Computed values

[HSE] Li3AgAuBr5 (space group Imm2): calculated band-gap energy = 2.0 eV
[WC] Zr2AgNi (space group P4/mmm): average volume per atom = 17 Å³/atom